crystal; symmetry; method; remark; Pugh's ductility index (B/G); longitudinal acoustic velocity [km/s]; transverse sound velocity [km/s]; average sound velocity [km/s]; Debye temperature [K]; minimum lattice thermal conductivity [W/m·K]
HfZrTiPd4As4; Pm; r2SCAN meta-GGA; metallic, and in good metals electrons carry most of the heat; 2.53; 4.84; 2.46; 2.76; 315; 0.80